Calculated properties

Within DFT-r2SCAN, Al2NP [Cm] is found to have a calculated density of 2.790 g/cc, a ⟨d$_{NN}$⟩ of 2.015 Å, a unit-cell parameter a of 18.02 Å, a lattice parameter b of 3.462 Å, a unit-cell parameter c of 5.663 Å and a lattice angle β of the conventional cell of 90.29 °.
CaTiF$_5$ [C2/c] was studied in DFT-HSE06, where its magnetic moment per atom equals 0.14 Bohr magnetons per atom.